DFT results

At the r2SCAN level, AgBaSb₂ (P4/nmm, no. 129) shows a calculated band gap of 0.0 eV.

At the DD-RSH-CAM with spin-orbit coupling level, CCa₂N₂Te (P2/m, no. 10) shows a calculated band gap of 2.7 eV.